{"formula": "Al2O3 (amorphous, bare surface)", "case": "surface Al atom (bonded to 3 O, and to Ru of the adsorbate; 0.5 Å below the adsorbate-free surface's top heavy atom) beside intact adsorbed RuCp2, adsorption density 0.90 nm⁻²", "xc": "r²SCAN on r²SCAN+rVV10 geometries", "remark": "one small patch, and a learned potential made the glass; a bond of the surface opens", "ground-state q_Bader(Al) [e]": 2.40, "Bader atomic charge q(Al) in the core-hole final state, hole charge counted [e]": 2.40}
{"formula": "rhombohedral perovskite lanthanum aluminate", "case": "Sr_{La}–H_{i} complex, charge 0, atom: Al with 6 O at 1.81 to 2.06 Å, 2.0 Å from the defect", "xc": "r2SCAN", "Al Bader charge q (ground state) [e]": 2.51, "change in Al Bader charge relative to the perfect crystal [e]": -0.01}
{"formula": "amorphous HfO2 surface at a coverage of 6.7 F atoms per nm²", "case": "Al atom (bonded to 2 C and Cl, and to O of the surface) of intact adsorbed AlMe2Cl, adsorption density 0.84 nm⁻²", "xc": "r²SCAN on r²SCAN+rVV10 geometries", "remark": "one small patch, and a learned potential made the glass; the surface is metastable, as it has a lower form", "ground-state q_Bader(Al) [e]": 2.32, "Bader atomic charge q(Al) in the core-hole final state, hole charge counted [e]": 2.43, "core-hole-induced increase in the adsorbate's Bader electron count (overestimates CT)": 0.20}
{"formula": "bare, unpassivated (10-10) AlN", "case": "surface Al atom (bonded to 4 N, and to W of the adsorbate; 1.1 Å below the adsorbate-free surface's top heavy atom) beside reacted W(NtBu)2(NMe2)2 (split into C10H24N3W (on Al and N) and C2H6N (on Al)), adsorption density 0.59 nm⁻²", "xc": "r²SCAN on r²SCAN+rVV10 geometries", "remark": "other products may be lower", "ground-state q_Bader(Al) [e]": 2.38, "Bader atomic charge q(Al) in the core-hole final state, hole charge counted [e]": 2.65}